Simulation summary

1. Pt5AgSi (space group No. 123), r2SCAN structure: PBEsol + Boltzmann transport with a constant mean free path (remark: not checked against measurements) transverse orbital magnetoresistance Δρ/ρ at Bλ = 100 T nm (averaged over three axes) 3.2 %, transverse orbital magnetoresistance Δρ/ρ at Bλ = 1000 T nm (averaged over three axes) 59 %, three-axis-averaged longitudinal orbital magnetoresistance at Bλ = 100 T·nm 1.4 %, three-axis-averaged longitudinal orbital magnetoresistance at Bλ = 1000 T·nm 22 %
2. CaNiN (space group P42/mmc), r2SCAN structure: LAK + Boltzmann transport with a constant mean free path (remark: not checked against measurements) transverse orbital magnetoresistance Δρ/ρ at Bλ = 100 T nm (averaged over three axes) 0.92 %, transverse orbital magnetoresistance Δρ/ρ at Bλ = 1000 T nm (averaged over three axes) 28 %, three-axis-averaged longitudinal orbital magnetoresistance at Bλ = 100 T·nm 0.42 %, three-axis-averaged longitudinal orbital magnetoresistance at Bλ = 1000 T·nm 4.7 %
3. Zr2SbP (space group No. 194), r2SCAN structure: PBEsol + Boltzmann transport with a constant mean free path (remark: not checked against measurements) transverse orbital magnetoresistance Δρ/ρ at Bλ = 100 T nm (averaged over three axes) 4.8 %, transverse orbital magnetoresistance Δρ/ρ at Bλ = 1000 T nm (averaged over three axes) 110 %, three-axis-averaged longitudinal orbital magnetoresistance at Bλ = 100 T·nm 2.9 %, three-axis-averaged longitudinal orbital magnetoresistance at Bλ = 1000 T·nm 33 %
4. La3Ga (space group No. 221), r2SCAN structure: PBEsol + Boltzmann transport with a constant mean free path (remark: not checked against measurements; the lattice has imaginary phonons at 295 K in one or more functionals) transverse orbital magnetoresistance Δρ/ρ at Bλ = 100 T nm (averaged over three axes) 1.8 %, transverse orbital magnetoresistance Δρ/ρ at Bλ = 1000 T nm (averaged over three axes) 44 %, three-axis-averaged longitudinal orbital magnetoresistance at Bλ = 100 T·nm 1.5 %, three-axis-averaged longitudinal orbital magnetoresistance at Bλ = 1000 T·nm 35 %